Calculated properties

At the PBEsol level, polar orthorhombic (Pca21) ZrO₂ with Zn on 3.12% of the cation sites and compensating vacancies on 1.56% of the O sites ((001) film, +2% biaxial strain, Zr₃₁ZnO₆₃ SQS cell, single domain, axis 1 = long axis, axis 3 ∥ P (fluorite reference)) (remark: not checked against measurements) shows an elastic stiffness constant C44 of 70 GPa, an elastic stiffness constant C55 of 58 GPa and an elastic stiffness constant C66 of 87 GPa. At the HSE06 level, polar orthorhombic (Pca21) Hf0.5Zr0.5O2 with Al on 6.25% of the cation sites and F on 3.12% of the anion sites (stress-free, one quasi-random Hf15Zr15Al2O62F2 cell, single domain, axis 1 the long one and 3 along the polarization as counted from fluorite) (remark: not checked against measurements) shows an elastic stiffness constant C44 of 86 GPa, an elastic stiffness constant C55 of 69 GPa and an elastic stiffness constant C66 of 109 GPa. According to LDA, the polar Pca2₁ phase of ZrO₂ doped with C on 3.12% of anion sites and compensated by vacancies on 3.12% of O sites (σ = 0, Zr₃₂C₂O₆₀ simulation cell, monodomain, direction 1 = longest axis, direction 3 = +P defined from the fluorite structure) (remark: not checked against measurements) has an elastic stiffness constant C44 of 70 GPa, an elastic stiffness constant C55 of 75 GPa and an elastic stiffness constant C66 of 104 GPa. According to PBEsol, polar orthorhombic (Pca21) Hf0.75Zr0.25O2 with Ge on 6.25% of the cation sites (stress-free, one quasi-random Hf23Zr7Ge2O64 cell, single domain, axis 1 the long one and 3 along the polarization as counted from fluorite) (remark: not checked against measurements) has an elastic stiffness constant C44 of 82 GPa, an elastic stiffness constant C55 of 66 GPa and an elastic stiffness constant C66 of 109 GPa. At the r2SCAN+rVV10 level, Ti-alloyed polar Pca2₁ Hf₀.₅Zr₀.₅O₂ with Ti on 12.5% of cation sites ((111) film, -2% biaxial strain, Hf₁₄Zr₁₄Ti₄O₆₄ SQS cell, single domain, axis 1 = long axis, axis 3 ∥ P (fluorite reference)) (remark: not checked against measurements) shows an elastic stiffness constant C44 of 91 GPa, an elastic stiffness constant C55 of 98 GPa and an elastic stiffness constant C66 of 137 GPa. At the r2SCAN level, polar orthorhombic (Pca21) HfO2 with Ba on 6.25% of the cation sites and compensating vacancies on 3.12% of the O sites ((111) film at 0% biaxial strain, one quasi-random Hf30Ba2O62 cell, single domain, axis 1 the long one and 3 along the polarization as counted from fluorite) (remark: not checked against measurements) shows an elastic stiffness constant C44 of 90 GPa, an elastic stiffness constant C55 of 76 GPa and an elastic stiffness constant C66 of 106 GPa. At the HSE06 level, Pca2₁ Hf₀.₅Zr₀.₅O₂ with Ga on 6.25% and P on 6.25% of the cation sites (σ = 0, Hf₁₄Zr₁₄Ga₂P₂O₆₄ SQS (one configuration), monodomain, direction 1 = longest axis, direction 3 = +P defined from the fluorite structure) (remark: not checked against measurements) shows an elastic stiffness constant C44 of 79 GPa, an elastic stiffness constant C55 of 54 GPa and an elastic stiffness constant C66 of 81 GPa. At the r2SCAN level, polar orthorhombic (Pca21) Hf₀.₅Zr₀.₅O₂ with Ho on 18.8% of the cation sites and compensating vacancies on 4.69% of the O sites (σ = 0, Hf₁₃Zr₁₃Ho₆O₆₁ SQS (one configuration), monodomain, direction 1 = longest axis, direction 3 = +P defined from the fluorite structure) (remark: not checked against measurements; the polar phase is strongly distorted; a more distorted form of the stress-free polar phase is lower) shows an elastic stiffness constant C44 of 49 GPa, an elastic stiffness constant C55 of 65 GPa and an elastic stiffness constant C66 of 77 GPa. At the r2SCAN+rVV10 level, polar orthorhombic (Pca21) Hf₀.₅Zr₀.₅O₂ with Sc on 6.25% of the cation sites and Cl on 3.12% of the anion sites (σ = 0, Hf₁₅Zr₁₅Sc₂O₆₂Cl₂ SQS (one configuration), monodomain, direction 1 = longest axis, direction 3 = +P defined from the fluorite structure) (remark: not checked against measurements) shows an elastic stiffness constant C44 of 86 GPa, an elastic stiffness constant C55 of 88 GPa and an elastic stiffness constant C66 of 124 GPa. According to r2SCAN+rVV10, polar orthorhombic (Pca21) HfO2 with La on 6.25% of the cation sites and W on 3.12% of the cation sites (stress-free, one quasi-random Hf29La2WO64 cell, single domain, axis 1 the long one and 3 along the polarization as counted from fluorite) (remark: not checked against measurements) has an elastic stiffness constant C44 of 92 GPa, an elastic stiffness constant C55 of 87 GPa and an elastic stiffness constant C66 of 125 GPa. According to r2SCAN, polar orthorhombic (Pca21) HfO₂ with Pr on 18.8% of the cation sites and compensating vacancies on 4.69% of the O sites (σ = 0, Hf₂₆Pr₆O₆₁ SQS (one configuration), monodomain, direction 1 = longest axis, direction 3 = +P defined from the fluorite structure) (remark: not checked against measurements; the polar phase is strongly distorted) has an elastic stiffness constant C44 of 76 GPa, an elastic stiffness constant C55 of 67 GPa and an elastic stiffness constant C66 of 88 GPa. According to r2SCAN+rVV10, polar orthorhombic (Pca21) HfO2 with Sr on 3.12% of the cation sites and Ta on 6.25% of the cation sites (stress-free, one quasi-random Hf29Ta2SrO64 cell, single domain, axis 1 the long one and 3 along the polarization as counted from fluorite) (remark: not checked against measurements) has an elastic stiffness constant C44 of 95 GPa, an elastic stiffness constant C55 of 95 GPa and an elastic stiffness constant C66 of 137 GPa. According to r2SCAN+rVV10, polar orthorhombic (Pca21) Hf₀.₅Zr₀.₅O₂ with La on 6.25% of the cation sites and Cl on 3.12% of the anion sites (σ = 0, Hf₁₅Zr₁₅La₂O₆₂Cl₂ SQS (one configuration), monodomain, direction 1 = longest axis, direction 3 = +P defined from the fluorite structure) (remark: not checked against measurements) has an elastic stiffness constant C44 of 78 GPa, an elastic stiffness constant C55 of 87 GPa and an elastic stiffness constant C66 of 119 GPa. According to r2SCAN, polar orthorhombic (Pca21) Hf0.25Zr0.75O2 with Ti on 6.25% of the cation sites (stress-free, one quasi-random Zr23Hf7Ti2O64 cell, single domain, axis 1 the long one and 3 along the polarization as counted from fluorite) (remark: not checked against measurements) has an elastic stiffness constant C44 of 83 GPa, an elastic stiffness constant C55 of 70 GPa and an elastic stiffness constant C66 of 116 GPa. At the PBEsol level, Pca2₁ ZrO₂ with Ba on 3.12% and W on 3.12% of the cation sites (σ = 0, Zr₃₀BaWO₆₄ SQS (one configuration), monodomain, direction 1 = longest axis, direction 3 = +P defined from the fluorite structure) (remark: not checked against measurements) shows an elastic stiffness constant C44 of 76 GPa, an elastic stiffness constant C55 of 74 GPa and an elastic stiffness constant C66 of 108 GPa. According to LDA, polar orthorhombic (Pca21) HfO₂ with Y on 12.5% of the cation sites and compensating vacancies on 3.12% of the O sites ((111) film, -2% biaxial strain, Hf₂₈Y₄O₆₂ SQS cell, single domain, axis 1 = long axis, axis 3 ∥ P (fluorite reference)) (remark: not checked against measurements) has an elastic stiffness constant C44 of 79 GPa, an elastic stiffness constant C55 of 79 GPa and an elastic stiffness constant C66 of 111 GPa.